Computed values

compound & space group & theory & result \\
\hline
AuRb$_6$Br$_5$ & C2/m & r2SCAN+rVV10 & electron mass (at 12° from [101]) 1.3 m_e; electron mass (along b) 1.6 m_e; electron mass (at 12° from [10−1]) 1.7 m_e \\
PmDyV2O8 & I-4m2 & r²SCAN & electron mass (in the ab plane) 1.3 m_e; electron mass (along c) 0.98 m_e \\
CaCo$_3$C$_4$O$_{12}$ & P1 & r2SCAN+U & electron mass (at 11° from a) 33 m_e \\
ThBaK$_2$S$_4$ & P2/m & r2SCAN+rVV10 & electron mass (along b) 0.57 m_e; electron mass (along [101]) 0.65 m_e; electron mass (along [10−1]) 2.3 m_e \\
AcTeBr & Pnma & r2SCAN+rVV10 & electron mass (along b) 0.38 m_e; electron mass (along a) 0.44 m_e; electron mass (along c) 0.58 m_e \\
AgCdScCl6 & P-31c, No. 163 & r2SCAN+rVV10 & electron mass (in the ab plane) 3.3 m_e; electron mass (along c) 7.2 m_e \\
Ba$_3$OS$_2$ & P$\bar{3}$m1 & r2SCAN+rVV10 & electron mass (in the ab plane) 0.46 m_e; electron mass (along c) 0.49 m_e \\
TaCa$_2$Tl$_3$S$_6$ & C2/m & r2SCAN+rVV10 & electron mass (at 14° from the normal to the ab plane) 0.71 m_e; electron mass (at 14° from a) 1.2 m_e; electron mass (along b) 1.3 m_e \\
CuEuNdS$_3$ & Pnma & r²SCAN & electron mass (along b) 0.62 m_e; electron mass (along a) 1.9 m_e; electron mass (along c) 2.1 m_e \\
PdH$_2$S$_4$O$_{14}$ & P2$_1$/c & r2SCAN+rVV10 & electron mass (at 15° from c) 31 m_e; electron mass (along b) 42 m_e \\
Sm(CN2)Cl & P21/m & r²SCAN & electron mass (at 10° from a) 0.83 m_e; electron mass (along b) 2.0 m_e; electron mass (at 10° from the normal to the ab plane) 2.3 m_e \\
ordered Mg$_{0.5}$Zn$_{0.5}$S & P3m1 & r²SCAN & electron mass (in the ab plane) 0.21 m_e; electron mass (along c) 0.29 m_e \\
VMoF6 & R-3 & r2SCAN+U & electron mass (in the ab plane) 17 m_e; electron mass (along c) 15 m_e \\
alpha-Sm$_2$S$_3$ & - & r²SCAN & electron mass (along c) 0.39 m_e; electron mass (along b) 0.39 m_e; electron mass (along a) 0.42 m_e \\
RuCr$_2$Sr$_6$O$_{12}$ & P$\bar{1}$ & r2SCAN+U & electron mass (along [10−1]) 1.4 m_e; electron mass (at 25° from [101]) 21 m_e \\
PbPuO5 & C2/c & r²SCAN & electron mass (at 4° from the normal to the bc plane) 3.2 m_e; electron mass (at 4° from c) 27 m_e; electron mass (along b) 38 m_e \\